Computed values

Calculations on Sn₅Te₇ (#164) with HISS yield a density of states within about 0.4 eV of the Fermi energy of 0.423 states/eV per atom. Calculations on a neutral S vacancy in Ba3OS2 (P-3m1) (24-atom cell) with r²SCAN (remark: doubtful: the moment doesn't fit the electron count, so bands are partly filled on this k-mesh) yield a net spin magnetic moment per cell of 1.103 Bohr magnetons and a maximum local spin moment of 0.019 Bohr magnetons. Calculations on a sheet of TaMoS2Se2 (P2/m) (3 layers) with r²SCAN (remark: doubtful) yield a work function of 6.01 eV. Calculations on Sr₂Ca₂S₃O (#44) with vdW-DF-C09 yield an electron effective mass of 0.40 m₀. With r²SCAN, we obtain for Ti₄InSiC₂ (#187) a density of states within about 0.2 eV of the Fermi energy of 0.375 states/eV per atom. Calculations on Ga substituting for Ge in AgCuHgGeTe4 (I-4) (1 in 4) with HSE yield a substitution energy of -0.52 eV. With GGA-PBEsol, we obtain for the (101) surface of SrCa2Au3 (P4/mmm) (10.3 Å film) a surface formation energy of 0.87 J/m^2. Calculations on ZrRhAu (I4mm) with HISS yield a density of states within about 0.2 eV of the Fermi energy of 0.344 states/eV per atom and a Fermi-surface average of vF of 3.207 10⁵ m/s. Calculations on a B-on-Ga substitution (site 1 of 3) in InGa₆Sb₇ (#1) (substituted fraction x = 1/12) with PET-MAD-S 1.6 (machine-learned potential) yield a substitution energy of 1.77 eV. Calculations on CdSn₂Te₃ (#139) with optPBE-vdW yield a density of states within about 0.4 eV of the Fermi energy of 0.229 states/eV per atom. Calculations on the (1 0 0) facet of BaIrRhB₂ (#119) (7.8 Å slab) with GGA-PBEsol yield a density of states within about 0.2 eV of the Fermi energy of 0.346 states/eV per atom. Calculations on ordered AlAs₀.₄Sb₀.₆ (#8) with rev-vdW-DF2 yield a direction-averaged hole mass mh (harmonic mean) of 0.204 m₀. Calculations on the (010) surface of Li2ZrO3 (Cmmm) (19.0 Å film) with r²SCAN yield a valence band maximum below the vacuum level of 6.22 eV. With GGA-PBEsol, we obtain for zinc-blende InP (F-43m) a longitudinal wave velocity of the polycrystalline aggregate of 4.777 km s⁻¹, a shear sound speed (polycrystalline) of 2.591 km s⁻¹ and a Debye characteristic temperature from elastic data of 292.8 K. Experimentally, it has a longitudinal speed of sound of 5.13 km/s, a transverse speed of sound of 3.1 km/s and a Debye temperature of 420 K (zincblende, 273 K, calorimetric). With r²SCAN, we obtain for HfNiGe (#186) an average volume per atom of 15.4 Å³/atom. Calculations on the (0 0 1) facet of Na₃NbSe₄ (#217) (7.4 Å slab) with PET-OMAD-S (machine-learned potential) yield a surface formation energy of 0.20 J/m^2. With HSE, we obtain for a Cd-on-Ti substitution in C11b Ti₂Pd (substituted fraction x = 1/18) a density of states within about 0.4 eV of the Fermi energy of 0.574 states/eV per atom. With DD-RSH-CAM, we obtain for a S-on-Te substitution in chalcopyrite AgAlTe₂ (substituted fraction x = 1/16) a computed widest gap in the density of states around EF of 2.285 eV and a computed HOMO-LUMO energy gap ΔEHL of 2.285 eV. In the lab, undoped AgAlTe2 (chalcopyrite, I-42d) shows a band gap of 2.27 eV (direct). Calculations on the (0 1 0) facet of LaAs₂ (#14) (13.7 Å slab) with r²SCAN yield an average nearest-neighbor distance ⟨dNN⟩ of 2.656 angstrom, a film thickness (nucleus to nucleus) of 12.04 angstrom and a shortest interatomic contact of 2.429 angstrom. Calculations on the (0 0 1) facet of CaLaSi₂ (#63) (13.1 Å slab) with MACE-MPA-0 (machine-learned potential) yield a surface formation energy of 0.96 J/m^2. With SevenNet-l3i5 (machine-learned potential), we obtain for the neutral F vacancy (site 3 of 6) in NaCuZr₂F₁₁ (#2) (30-atom supercell, elemental reference states) a ΔEf of 3.10 eV. With r2SCAN+rVV10, we obtain for the (0 0 1) facet of NbMn₄P₂ (#136) (9.0 Å slab) a work function of 4.55 eV. Calculations on the (110) surface of Ir3Ni (P4/mmm) (5.7 Å film) with vdW-DF-cx yield a work function of 5.24 eV. Calculations on the (001) surface of Ti3MoIr (Cmcm) (6.6 Å film) with GGA-PBEsol yield a surface formation energy of 2.48 J/m^2. Calculations on the (1 1 0) facet of ZrFeRhGa (#216) (8.6 Å slab) with LDA (remark: doubtful: it includes the strain energy of another functional's geometry) yield a surface formation energy of 2.41 J/m^2. With HSE, we obtain for the (1 0 0) facet of MgAuBiTe₃ (#11) (8.4 Å slab) (remark: doubtful: it includes the strain energy of another functional's geometry) a surface formation energy of 0.05 J/m^2. With r2SCAN+SOC, we obtain for the (101̄1) facet of WRh₃ (#194) (9.6 Å slab) a work function of 4.62 eV. Calculations on an ultrathin sheet of ZrTe₂ (#186) (1 layer thick) with r2SCAN+D3(BJ) yield a density of states within about 0.2 eV of the Fermi energy of 0.254 states/eV per atom. With HSE, we obtain for Nb₉Pd₂₅Au₂ (#8) (near pair) (remark: doubtful: it includes the strain energy of another functional's geometry) a defect–defect interaction energy (negative if attractive) of 0.096 eV. With BEEF-vdW, we obtain for ordered TiPtS₁.₅Se₂.₅ (#6) a density of states within about 0.4 eV of the Fermi energy of 0.265 states/eV per atom. With LDA, we obtain for Li₂BaAsP (#42) a mixing energy relative to Li₂BaAs₂ and Li₂BaP₂ in the I4/mmm structure of 8.466 meV atom⁻¹. Calculations on the (0 1 0) facet of MnBiS₂Cl (#62) (5.7 Å slab) with r²SCAN (remark: not the ground state) yield an EA of 4.35 eV.